formula, case, method, "d(H_ads–Ir_surf), shortest [Å]"
atomic hydrogen bound to Ir(211) in the presence of 2.2 preadsorbed Cp ligands per nm², A = 1.82 nm², rev-vdW-DF2, 1.61